r2SCAN+U predicts that strontium yttrium chromium oxide (Sr2YCr3O8) (P4/mmm) has a distance between the nearest chromium and oxygen atoms of 1.85 Å, a distance between the nearest yttrium and oxygen atoms of 2.39 Å and a distance between the nearest strontium and oxygen atoms of 2.61 Å.
DFT (r2SCAN) gives intermetallic HfCu2Zn3 (P6_3/mmc) a distance between the nearest copper and zinc atoms of 2.46 Å, a shortest Zn–Zn distance of 2.62 Å and a distance between the nearest hafnium and copper atoms of 2.73 Å.
r2SCAN+U+rVV10 gives MgMnO2H2Cl2 (P3m1) a distance between the nearest oxygen and hydrogen atoms of 0.97 Å, a distance between the nearest magnesium and oxygen atoms of 2.11 Å, a distance between the nearest manganese and oxygen atoms of 2.14 Å, a distance between the nearest magnesium and chlorine atoms of 2.56 Å and a distance between the nearest manganese and chlorine atoms of 2.60 Å.
DFT (r2SCAN) gives PmTiSbO6 (P-31c) a distance between the nearest titanium and oxygen atoms of 1.97 Å, a distance between the nearest antimony and oxygen atoms of 1.98 Å and a distance between the nearest promethium and oxygen atoms of 2.39 Å.
DFT (r2SCAN) gives intermetallic La2Mg16Ga (R3m) a distance between the nearest magnesium and gallium atoms of 2.89 Å, a shortest Mg–Mg distance of 2.95 Å, a distance between the nearest lanthanum and gallium atoms of 3.31 Å and a distance between the nearest lanthanum and magnesium atoms of 3.60 Å.
r2SCAN+rVV10 predicts that cesium americium chloride (Cs3Am2Cl8) (P-1) has a distance between the nearest americium and chlorine atoms of 2.75 Å and a distance between the nearest cesium and chlorine atoms of 3.27 Å.
DFT (r2SCAN) gives intermetallic BaMgZn2Ga2 (P-3m1) a distance between the nearest zinc and gallium atoms of 2.55 Å, a distance between the nearest magnesium and zinc atoms of 2.90 Å and a distance between the nearest barium and gallium atoms of 3.49 Å.
DFT (r2SCAN) gives intermetallic HfNb4In (Cmmm) a shortest Nb–Nb distance of 2.73 Å, a distance between the nearest hafnium and niobium atoms of 2.99 Å and a distance between the nearest niobium and indium atoms of 3.03 Å.
DFT (r2SCAN) gives calcium platinum neptunium oxide (CaPtNpO6) (P-31c) a distance between the nearest platinum and oxygen atoms of 2.02 Å, a distance between the nearest neptunium and oxygen atoms of 2.08 Å and a distance between the nearest calcium and oxygen atoms of 2.36 Å.
DFT (r2SCAN) predicts that scandium indium oxide (Sc3InO) (Imma) has a distance between the nearest scandium and oxygen atoms of 2.19 Å and a distance between the nearest scandium and indium atoms of 3.04 Å.
r2SCAN+rVV10 gives FrAuPo (Pmma) a distance between the nearest gold and polonium atoms of 2.71 Å and a distance between the nearest francium and gold atoms of 3.75 Å.
DFT (r2SCAN) gives MgIr3Al2 (Cmmm) a distance between the nearest iridium and aluminum atoms of 2.58 Å and a distance between the nearest magnesium and iridium atoms of 2.62 Å.
DFT (r2SCAN) predicts that UAsS (P4/nmm) has a shortest As–As distance of 2.76 Å and a distance between the nearest uranium and sulfur atoms of 2.86 Å.
DFT (r2SCAN) predicts that RbS2AtO8 (C2/m) has a distance between the nearest sulfur and oxygen atoms of 1.44 Å, a distance between the nearest astatine and oxygen atoms of 2.22 Å and a distance between the nearest rubidium and oxygen atoms of 2.87 Å.
r2SCAN+rVV10 gives Rb8At3Br4 (C2/m) a distance between the nearest rubidium and bromine atoms of 3.46 Å and a distance between the nearest rubidium and astatine atoms of 3.58 Å.
DFT (r2SCAN) predicts that intermetallic BaMg4Ga4 (P4_2/nmc) has a shortest Ga–Ga distance of 2.46 Å, a distance between the nearest magnesium and gallium atoms of 2.75 Å and a distance between the nearest barium and gallium atoms of 3.73 Å.
DFT (r2SCAN) gives barium cerium oxide (Ba2Ce3O8) (C2/m) a distance between the nearest cerium and oxygen atoms of 2.21 Å and a distance between the nearest barium and oxygen atoms of 2.65 Å.
DFT (r2SCAN) predicts that Ba3Cu2Sn7 (Cmmm) has a distance between the nearest copper and tin atoms of 2.65 Å and a distance between the nearest barium and tin atoms of 3.43 Å.
r2SCAN+rVV10 predicts that BaAg2U2S7 (I4/mmm) has a distance between the nearest uranium and sulfur atoms of 2.53 Å, a distance between the nearest silver and sulfur atoms of 2.63 Å and a distance between the nearest barium and sulfur atoms of 3.48 Å.
r2SCAN+rVV10 predicts that C4H5AgN4O3 (P2_1) has a distance between the nearest nitrogen and hydrogen atoms of 1.02 Å, a distance between the nearest carbon and hydrogen atoms of 1.08 Å, a distance between the nearest oxygen and nitrogen atoms of 1.24 Å, a distance between the nearest carbon and nitrogen atoms of 1.32 Å and a distance between the nearest silver and nitrogen atoms of 2.16 Å.
DFT (r2SCAN) predicts that nickel indium carbide (Ni6In2C) (Fm-3m) has a distance between the nearest nickel and carbon atoms of 1.90 Å and a distance between the nearest nickel and indium atoms of 2.66 Å.
DFT (r2SCAN) gives intermetallic Nb6Mo5Co (Immm) a distance between the nearest niobium and molybdenum atoms of 2.74 Å and a distance between the nearest niobium and cobalt atoms of 2.76 Å.
DFT (r2SCAN) predicts that intermetallic BaCaAu3 (Cmcm) has a shortest Au–Au distance of 2.80 Å, a distance between the nearest calcium and gold atoms of 3.03 Å and a distance between the nearest barium and gold atoms of 3.39 Å.
DFT (r2SCAN) predicts that intermetallic Mg8ZnAl2 (Immm) has a distance between the nearest magnesium and zinc atoms of 2.67 Å, a distance between the nearest magnesium and aluminum atoms of 2.93 Å and a shortest Mg–Mg distance of 2.99 Å.